Calculated properties

HSE06, intrinsic part, bands filled at 300 K gives MgZn2Te3 (Cc) a spin-Hall conductivity (SHC) at the HSE06 level of -2 ħ/e S/cm and an unconventional spin Hall conductivity (HSE06, spin polarisation along the spin flow) of 0 ħ/e S/cm.